{"compound": "Pd2AuIn", "space_group": "P4/mmm", "method": "r2SCAN meta-GGA", "density of states N(E) averaged over approximately EF ± 0.2 eV [states/eV per atom]": 0.169, "average electron speed at the Fermi level [10⁵ m/s]": 6.232, "G_VRH [GPa]": 56.57, "Young's modulus (Voigt–Reuss–Hill average) [GPa]": 151.3, "elastic constant C11 [GPa]": 211.0, "elastic constant C12 [GPa]": 120.9}
{"compound": "CdHg2ZnS4", "space_group": "R3m", "method": "r2SCAN meta-GGA", "remark": "without LO-TO splitting", "highest Γ-point phonon frequency [cm-1]": 321}